According to GGA-PBE, a D022 Al3V(1 0 0) slab (9.4 Å thick film) has a surface energy of 1.9 J/m2.
At the GGA-PBE level, SiGe (space group Pm, #6) shows a lattice constant a of 6.878 Å, a lattice constant b of 3.971 Å and a lattice constant c of 9.704 Å.
According to DFT-LDA, GaFe2As (space group P21, #4) has a density of states within about 0.2 eV of the Fermi level of 1.115 states/eV per atom.
At the HSE level, a HgCdTe2(11-20) slab (space group R3m, #160) (7.1 Å thick film) shows an electron affinity of 3.9 eV.
According to r²SCAN, ScNaRbCsF6 (space group F-43m, #216) (remark: doubtful) has a mean electron effective mass of 7.48 m_e.
According to GGA-PBEsol, a neutral germanium vacancy in SnGeSSe (space group R3m, #160) (28 atoms per supercell) has a mean outward shift of the defect site's first shell of neighbours of 0.119 Å and a largest shift of a host atom of 0.199 Å.
At the rSCAN level, P substituting for Te in TeS3 (space group Im-3m) (1 in 8) (remark: doubtful: it includes the strain energy of another functional's geometry) shows a substitution energy of -0.4 eV.
At the SevenNet-l3i5 (machine-learned potential) level, a neutral arsenic vacancy in ZnSiAsSb (space group R3m, #160) (28-site supercell, all Δμ = 0 relative to the elemental phases) shows a formation energy of 1.9 eV.
At the GGA-PBEsol level, a neutral C vacancy (site 1 of 3) in Si3C2Ge (space group Pmm2) (24-atom cell, from the pure elements) shows a formation energy of 1.9 eV.
At the DFT-LDA level, HfSi2GeO8 (space group P-1) shows a volume of 9 Å³/atom.
According to PET-OMat-S (machine-learned potential), Co8FeSe6S2 (space group I4/mmm, #139) (remark: doubtful: the cell and its end members may not have kept one structure) has an energy of mixing from FeCo8S8 and FeCo8Se8 in the Fm-3m structure of 4.719 meV/atom.
At the r²SCAN level, a neutral Ir interstitial in IrSi2 (space group Fm-3m) (48-atom cell, Si-rich) shows a formation energy of 1.9 eV.
At the r²SCAN level, a NiFeB2(0 1 0) slab (space group Pmc21, #26) (7.9 Å thick film) (remark: doubtful: it includes the strain energy of another functional's geometry) shows a surface energy of 2.9 J/m2.
According to MACE-MPA-0 (machine-learned potential), Al4InAs4Sb (space group Imm2, #44) has a volume of 26 Å³/atom.
According to SCAN, a hexagonal diamond Si(0001) slab (H-passivated thin film, t = 12.7 Å) has an electron affinity of 3.8 eV.
At the GGA-PBE level, Y2NiPtSb2 (space group P-4m2) shows an elastic Debye temperature of 290.3 K.